IrAsTe [P213] by HSE06 -> computed E_gap 1.53 eV
MoBr2Cl2 [C2/m] by PBEsol+DMFT -> computed E_gap 0.00 eV
As2SeSBr2 [Pm] by DD-r2SCANH -> computed E_gap 1.87 eV
Mo2Mn3Fe [R-3m] by PBEsol -> computed E_gap 0.00 eV
In10N2As5PSb2 [Pm] by PBEsol -> computed E_gap 0.00 eV
CoGeO3 [C2/c], (0 0 1) surface plane, 7.4 Å thick layer by HSE06 -> computed E_gap 2.91 eV
Sc2Se, slab cut parallel to the (100) plane, approximately 7 Å thick, with Ag on the outermost Sc sites by r2SCAN -> computed E_gap 0.00 eV
Nb6C5N [P-31m] by LDA -> computed E_gap 0.00 eV
PbTe3 [P4/nmm], (1 0 0) surface plane, 8.9 Å thick layer by HSE06 -> computed E_gap 0.00 eV
PuTe [Fm-3m] by PBEsol+SOC -> computed E_gap 0.00 eV
ScCuOS [R-3m], (11-20) surface plane, 5.4 Å thick layer by HSE06 -> computed E_gap 1.93 eV
P2S3 [Pmn21], 2D sheet, 2 monolayers by OFR2 -> computed E_gap 2.56 eV